According to r2SCAN+D3(BJ), a two-dimensional crystal of orthorhombic diphosphorus trisulfide [Pmn21] (2 layers) has an orientationally averaged effective hole mass (harmonic average) of 3.194 m₀.